Calculated properties

r2SCAN meta-GGA run on Ca3InNSb2 [Immm, no. 71], neutral Sb-on-In antisite defect (Sb_In), 35-atom cell finished: density of electronic states g(E) within roughly 0.4 eV on either side of the Fermi level = 0.105 states/eV per atom
HSE06 hybrid DFT run on TiTaNbMo6 [Fmm2, no. 42], (010) facet, 13.3 Å film finished: work function Φ = 4.65 eV
r2SCAN meta-GGA run on Ta4AuSiC2 [P-6m2], (11-20) surface, 4.8 Å film finished: density of electronic states g(E) within roughly 0.2 eV on either side of the Fermi level = 0.381 states/eV per atom
GGA-PBEsol run on VNiGa2 [P4/mmm, no. 123] (remark: without LO-TO splitting) finished: maximum zone-center phonon frequency (no LO-TO splitting) = 277 cm^-1
r2SCAN meta-GGA run on V2W3Sn [Cmmm, no. 65] finished: density of electronic states g(E) within roughly 0.4 eV on either side of the Fermi level = 0.625 states/eV per atom, enthalpy of mixing ΔH_mix from the Cmmm end members V5Sn and W5Sn = 31.38 meV per atom
r2SCAN+D3(BJ) run on YH6Cu3O6Cl3 [P-3m1, no. 164], Se replacing Cl (Se_Cl) (14-fold site), 1 in 6 (remark: not the ground state) finished: total spin magnetic moment of the cell = 7 μ_B, maximum site-projected spin moment = 0.705 μ_B
BLYP run on Cu7Zn [Fm-3m, no. 225], Au replacing Zn (Au_Zn), 1 in 4 (remark: doubtful: it includes the strain energy of another functional's geometry) finished: substitution energy = 0.07 eV
r2SCAN meta-GGA run on MnCr2TaO8, (010) slab, about 10 Å thick (on the ordered crystal's own axes) (remark: not the ground state) finished: density of electronic states g(E) within roughly 0.2 eV on either side of the Fermi level = 0.341 states/eV per atom, spin polarization near E_F = 100 %, maximum site-projected spin moment = 3.241 μ_B